Formula & Symmetry & System & Functional & Remark & Result \\
\hline
Si & Fd-3m & interstitial K at the intrinsic stacking fault on (111), charge +1, relative to its lowest site in the bulk & r²SCAN (VASP) & not checked against measurements & segregation energy at a site with 6 silicon neighbours, 1.6 Å from the fault centre -1.604 eV; segregation energy at a site with 10 silicon neighbours, 4.3 Å from the fault centre -0.007 eV; segregation energy at a site with 10 silicon neighbours, 5.1 Å from the fault centre -0.006 eV; segregation energy at a site with 3 silicon neighbours, 9.9 Å from the fault centre 0.486 eV; segregation energy at a site with 10 silicon neighbours, 10.6 Å from the fault centre 0.000 eV \\
Al3Sc & Pm-3m & niobium on a scandium site at a coherent twin boundary (CTB) on (111), mirror-related twin domains, vs. its bulk position & RPBE on rescaled r²SCAN geometries (VASP) & not checked against measurements; the reference site may not be converged & segregation energy at a site with 12 aluminum neighbours, 0.0 Å from the fault centre 0.084 eV; segregation energy at a site with 12 aluminum neighbours, 2.3 Å from the fault centre 0.005 eV \\
AlN & F-43m & B_Al at the (111) intrinsic stacking fault, charge state 0, relative to its bulk site & PBEsol on rescaled r²SCAN geometries (VASP) & not checked against measurements & E_seg (hexagonal stacking, 0.3 Å from the fault midplane toward the cation face) -0.077 eV; site energy at 2.2 Å from the fault center toward the anion face (hexagonal stacking) -0.056 eV \\
AsGa & F-43m & Zr_Ga at the (111) intrinsic stacking fault, charge state +1, relative to its bulk site on the lower-energy side of the polar fault & r²SCAN (VASP) & not checked against measurements; uncertain by about 0.005 eV from the potential step across the fault & E_seg (hexagonal stacking, 0.4 Å from the fault midplane toward the cation face) -0.171 eV; site energy at 2.9 Å from the fault center toward the anion face (hexagonal stacking) -0.098 eV; site energy ΔE in a cubic stacking environment, 3.7 Å from the centre of the planar defect towards the cation-terminated face -0.088 eV; site energy ΔE in a cubic stacking environment, 10.2 Å from the centre of the planar defect towards the cation-terminated face 0.000 eV \\
CSi & P6_3mc & Ti_Si substitutional defect at a (0001) double Shockley SF (DSSF) with (6,2) stacking, polytype 4H, Zhdanov sequence running towards the Si face, q = 0, referenced to its cubic (k) site in the bulk & HSE06 on r²SCAN geometries (VASP) & not checked against measurements & segregation energy E_seg (negative if favorable) in locally cubic stacking, 0.9 Å from the fault center on the anion-face side 0.083 eV; site energy ΔE in a cubic stacking environment, 1.6 Å from the centre of the planar defect towards the cation-terminated face 0.082 eV; site energy ΔE in a cubic stacking environment, 4.1 Å from the centre of the planar defect towards the cation-terminated face 0.078 eV \\
Ge & P6_3/mmc & Si substituting for Ge at the I3-type (T2) stacking fault on the (0001) plane, charge state 0, relative to its bulk site & r²SCAN (VASP) & not checked against measurements & segregation energy in a hexagonally stacked layer 1.2 Å from the fault centre 0.007 eV; segregation energy in a cubic-stacked layer 2.1 Å from the fault centre -0.010 eV; segregation energy in a cubic-stacked layer 4.5 Å from the fault centre -0.010 eV; segregation energy in a hexagonally stacked layer 5.3 Å from the fault centre 0.005 eV; segregation energy in a hexagonally stacked layer 11.1 Å from the fault centre 0.000 eV \\
BP & F-43m & tellurium on a phosphorus site at a coherent twin boundary (CTB) on (111), rotation twin, charge state +1, relative to the same bulk site on the lower-energy side of the polar boundary & PBEsol on rescaled r²SCAN geometries (VASP) & not checked against measurements; uncertain by about 0.005 eV from the potential step across the fault & E_seg (hexagonal stacking, 1.0 Å from the fault midplane toward the cation face) -0.050 eV; segregation energy E_seg (negative if favorable) in locally cubic stacking, 1.6 Å from the fault center on the anion-face side -0.006 eV \\
InP & F-43m & vacancy on the P sublattice at the (111) intrinsic SF, charge state +1, relative to its bulk site on the lower-energy side of the polar fault & HSE06 on r²SCAN geometries (VASP) & not checked against measurements; the reference site may not be converged; a lower structure may be missing; uncertain by about 0.005 eV from the potential step across the fault & site energy at 0.4 Å from the fault center toward the anion face (hexagonal stacking) -0.099 eV; E_seg (hexagonal stacking, 3.0 Å from the fault midplane toward the cation face) -0.040 eV \\
GaP & F-43m & Y_Ga at the (111) intrinsic stacking fault, charge state 0, relative to its bulk site & r²SCAN (VASP) & not checked against measurements & E_seg (hexagonal stacking, 0.4 Å from the fault midplane toward the cation face) -0.198 eV; site energy at 2.8 Å from the fault center toward the anion face (hexagonal stacking) -0.064 eV; site energy ΔE in a cubic stacking environment, 3.6 Å from the centre of the planar defect towards the cation-terminated face -0.137 eV; segregation energy E_seg (negative if favorable) in locally cubic stacking, 5.9 Å from the fault center on the anion-face side 0.007 eV; site energy ΔE in a cubic stacking environment, 9.9 Å from the centre of the planar defect towards the cation-terminated face -0.002 eV \\
Al & Fm-3m & In_Al at the (111) intrinsic stacking fault, with respect to the same site in the bulk & RPBE on rescaled r²SCAN geometries (VASP) & not checked against measurements & segregation energy in a hexagonally stacked layer 1.2 Å from the fault centre -0.058 eV; segregation energy in a cubic-stacked layer 3.5 Å from the fault centre -0.003 eV \\